Simulation summary

[r2SCAN meta-GGA] monoclinic Cu₂Sc₃Zn₄ (space group C2/m, #12): product of resistivity and electron mean free path along the least favourable axis = 22.2 ×10⁻¹⁶ Ω m²
[r2SCAN meta-GGA] trigonal CHgNbZr (space group P-3m1, #164): reflectivity for light of wavelength 450 nm = 47 %, reflectivity for light of wavelength 550 nm = 50 %, reflectivity for light of wavelength 633 nm = 53 %, reflectivity for light of wavelength 650 nm = 55 %
[r2SCAN meta-GGA] orthorhombic BiO₉P₃ (space group C222₁, #20): electron effective mass along [001] = 0.49 mₑ, effective electron mass in the a direction = 4.4 mₑ, electron effective mass along the b axis = 7.7 mₑ
[r2SCAN+rVV10 shifted to the HSE06 gap] C11H9ClN2 (space group P-1): E_onset (direct absorption, α = 1/μm) = 3.79 eV, computed absorption threshold measured from the band-gap energy = 0.13 eV, E_onset (direct absorption, α = 10/μm) = 3.87 eV, direct-transition absorption coefficient α(589 nm) = 0.00 per μm, theoretical maximum power conversion efficiency of a 0.5 μm thick solar cell from direct absorption = 0.3 %
[r2SCAN+rVV10] cubic CdCl₆PbRb₂ (space group Fm-3m, #225): computed direct band gap = 3.82 eV, computed band gap in the presence of spin-orbit coupling = 2.72 eV
[r2SCAN meta-GGA] tetragonal AgPt₄Sr₂Zn₃ (space group P-4m2, #115): imaginary part of the dielectric constant due to interband transitions at 3 eV = 11, imaginary part of the dielectric constant due to interband transitions at 5 eV = 4.8
[r2SCAN+SOC] monoclinic CsHPSe₃ (space group C2/m, #12): valence-band spin-splitting energy = 0.00 meV, valence-band linear Rashba/Dresselhaus spin-splitting coefficient = 0.00 eV Å, spin-orbit-induced spin splitting in the conduction band = 0.00 meV, spin-splitting coefficient α for conduction electrons = 0.00 eV Å
[r2SCAN meta-GGA] CaNbN2 (space group R-3m): average Bader volume of Ca = 11.1 Å^3, average Bader volume of Nb = 10.9 Å^3, average Bader volume of N = 13.2 Å^3
[r2SCAN meta-GGA] PbMgF6 (space group R-3): Bader partial charge averaged over Pb sites = 2.57 e, Bader partial charge averaged over Mg sites = 1.80 e, Bader partial charge averaged over F sites = -0.73 e
[r2SCAN meta-GGA] Ag3Zn2 (space group I4/mmm): volume = 16 Å3/atom
[r2SCAN meta-GGA] Ac2TcO5 (space group I4/m): Bader partial charge averaged over Ac sites = 2.31 e, Bader partial charge averaged over Tc sites = 1.77 e, Bader partial charge averaged over O sites = -1.28 e
[r2SCAN+rVV10] monoclinic C₉H₁₇NO₃ (space group P2₁, #4): C 2p electron count per atom (filled states) = 2.8, occupied C 2p band centre relative to the VBM = -4.04 eV, H 1s electron count per atom (filled states) = 0.7, occupied H 1s band centre relative to the VBM = -4.73 eV, O 2p electron count per atom (filled states) = 4.7, occupied O 2p band centre relative to the VBM = -3.06 eV
[r2SCAN+U] tetragonal K₂NiO₆Pu (space group I4/mmm, #139): E_hull = 107 meV per atom, density = 6.12 g cm⁻³
[r2SCAN+rVV10] triclinic C₁₃H₁₂N₂O₅ (space group P-1, #2): hole mass mh at 5 degrees from [1−10] = 5.3 mₑ, hole mass mh at 4 degrees from [110] = 30 mₑ
[r2SCAN+rVV10] tetragonal CuPRbS₄ (space group I4/mcm, #140): hole effective mass in the ab plane = 3.8 mₑ, mh* along c = 1.9 mₑ
[r2SCAN meta-GGA] orthorhombic AlNbTi (space group Pnma, #62): Ti 3d electron count per atom (filled states) = 2.8, occupied Ti 3d band center relative to the Fermi level = -1.28 eV, Nb 4d electron count per atom (filled states) = 4.4, occupied Nb 4d band center relative to the Fermi level = -1.65 eV, Al 3p electron count per atom (filled states) = 2.3, occupied Al 3p band center relative to the Fermi level = -2.34 eV
[r2SCAN+rVV10] cubic Br₆Fr₂Sb (space group Fm-3m, #225): ΔEf = -1.3 eV atom⁻¹
[r2SCAN shifted to the HSE06 gap] Li2Sc2PaSe6 (space group C2/m): zero-frequency electronic refractive index = 2.49, ion-clamped dielectric constant = 6.22, real part of the complex refractive index at 589 nm = 2.49, optical birefringence (λ → ∞) = 0.230, optical birefringence at 589 nm = 0.163, E_onset (direct absorption, α = 1/μm) = 1.68 eV
[r2SCAN+rVV10] monoclinic Cs₃PuSe₆Th₂ (space group C2/m, #12): N_6d(EF) of Th in states/(eV·Th atom) = 0.87, N_5f(EF) of Th in states/(eV·Th atom) = 0.24, N_6d(EF) of Pu in states/(eV·Pu atom) = 0.64, N_5f(EF) of Pu in states/(eV·Pu atom) = 0.67, N_4p(EF) of Se in states/(eV·Se atom) = 0.059
[r2SCAN meta-GGA] Zr2NbGa (space group P4/mmm): Zr–Ga nearest-neighbor distance = 2.94 angstrom, Zr–Nb nearest-neighbor distance = 2.95 angstrom
[r2SCAN meta-GGA] orthorhombic Ag₂EuIn₄Na (space group Amm2, #38): Ag–In nearest-neighbor distance = 2.84 angstrom, Na–Ag nearest-neighbor distance = 3.06 angstrom, Eu–Ag nearest-neighbor distance = 3.12 angstrom
[r2SCAN meta-GGA] Ti3AuAl2 (space group P4/mmm): imaginary part of the dielectric constant due to interband transitions at 0.5 eV = 47, imaginary part of the dielectric constant due to interband transitions at 0.75 eV = 37, imaginary part of the dielectric constant due to interband transitions at 1 eV = 29, imaginary part of the dielectric constant due to interband transitions at 1.25 eV = 28, imaginary part of the dielectric constant due to interband transitions at 1.5 eV = 26, imaginary part of the dielectric constant due to interband transitions at 2 eV = 18
[r2SCAN+SOC] β-BaO₈P₂Zr: valence-band spin-splitting energy = 0.00 meV, valence-band linear Rashba/Dresselhaus spin-splitting coefficient = 0.00 eV Å, spin-orbit-induced spin splitting in the conduction band = 0.00 meV, spin-splitting coefficient α for conduction electrons = 0.00 eV Å
[r2SCAN+rVV10] triclinic C₆H₁₆Cl₄N₂O₄Pd (space group P-1, #2): effective mass of electrons at an angle of 2° to the crystallographic b axis = 2.6 mₑ, effective electron mass at 8° to the [10−1] direction = 19 mₑ